{"formula": "C40 NbSi2(0001) / 4 atomic planes of hcp Ru(0001) / C40 NbSi2(0001) junction", "case": "listed bottom to top, 1:3:1 surface-cell match, strain ≤ 1.6%, close-packed rows parallel", "xc": "LAK + Landauer transport", "remark": "the same calculation in r2SCAN missed its lab check on sharp joins of pure metals; an idealized interface", "specific resistance [fΩ m²]": 6.26, "mean electron reflection probability [%]": 67.9, "Landauer conductance per area [×10¹⁵ S/m²]": 0.1084}
{"formula": "bcc W(110)/N/bcc W(110) junction with 7 N atoms per nm²", "case": "sequence from the lowest layer up, close-packed atomic rows parallel to each other", "xc": "LAK + Landauer transport", "remark": "the same calculation in r2SCAN missed its lab check on sharp joins of pure metals; an idealized interface", "specific resistance [fΩ m²]": 1.08, "mean electron reflection probability [%]": 42.9, "Landauer conductance per area [×10¹⁵ S/m²]": 0.3974}